{"compound": "intermetallic PdBe2", "space_group": "Fd-3m", "method": "DFT (PBEsol)", "density [g/cm³]": 6.99, "energy above competing phases [meV/atom]": 54, "states at Fermi level [per eV per atom]": 0.47}
{"compound": "HgI2Cl", "space_group": "P1", "method": "rev-vdW-DF2", "density [g/cm³]": 5.59, "energy above competing phases [meV/atom]": 26}
{"compound": "intermetallic SrPd2Al2", "space_group": "I4/mmm", "method": "DFT (PBEsol)", "density [g/cm³]": 5.86, "energy above competing phases [meV/atom]": 74, "states at Fermi level [per eV per atom]": 0.54}
{"compound": "BaS7 (barium sulfide)", "space_group": "C2", "method": "DFT (r2SCAN)", "density [g/cm³]": 2.61, "cohesive energy [eV/atom]": 3.44}
{"compound": "ScZrSb2 (scandium zirconium antimonide)", "space_group": "P4/mmm", "method": "r²SCAN+rVV10", "density [g/cm³]": 6.35, "energy above competing phases [meV/atom]": 56, "cohesive energy [eV/atom]": 4.87, "states at Fermi level [per eV per atom]": 0.48}
{"compound": "Fe2Ga2As2O9", "space_group": "Pbam", "method": "r²SCAN+U", "density [g/cm³]": 4.87, "energy above competing phases [meV/atom]": 13}
{"compound": "ZnBe7O8", "space_group": "Cmc21", "method": "DFT (r2SCAN)", "density [g/cm³]": 3.61, "energy above competing phases [meV/atom]": 38, "cohesive energy [eV/atom]": 5.95}
{"compound": "CaGa2N2 (calcium gallium nitride)", "space_group": "R-3m", "method": "DFT (r2SCAN)", "density [g/cm³]": 5.22, "energy above competing phases [meV/atom]": 15, "cohesive energy [eV/atom]": 4.23}
{"compound": "K2TeSe2", "space_group": "Cmc2_1", "method": "r²SCAN+rVV10", "density [g/cm³]": 3.86, "energy above competing phases [meV/atom]": -47, "cohesive energy [eV/atom]": 2.93}
{"compound": "NbMo2C2", "space_group": "Cmcm", "method": "DFT (PBEsol)", "density [g/cm³]": 8.93, "energy above competing phases [meV/atom]": 156, "states at Fermi level [per eV per atom]": 0.50}
{"compound": "TaNi4H4", "space_group": "I4/m", "method": "DFT (PBEsol)", "density [g/cm³]": 10.35, "energy above competing phases [meV/atom]": 45, "states at Fermi level [per eV per atom]": 0.60}
{"compound": "AuIn3Te5 (gold indium telluride)", "space_group": "R3", "method": "r²SCAN+rVV10", "density [g/cm³]": 6.40, "energy above competing phases [meV/atom]": 30, "cohesive energy [eV/atom]": 3.03}
{"compound": "ordered In0.25Al0.75Bi", "space_group": "I-42m", "method": "DFT (r2SCAN)", "density [g/cm³]": 6.35, "energy above competing phases [meV/atom]": 3, "cohesive energy [eV/atom]": 2.81, "states at Fermi level [per eV per atom]": 0.00}
{"compound": "Cs3Mg3TaW3O16", "space_group": "R3c", "method": "r²SCAN+U", "density [g/cm³]": 5.09, "energy above competing phases [meV/atom]": 71}
{"compound": "Pb6ZrO8 (lead zirconium oxide)", "space_group": "P2_1/c", "method": "SCAN", "density [g/cm³]": 8.31}
{"compound": "Ba2BeTe3 (barium beryllium telluride)", "space_group": "Pnma", "method": "DFT (r2SCAN)", "density [g/cm³]": 5.26, "energy above competing phases [meV/atom]": 70, "cohesive energy [eV/atom]": 3.95}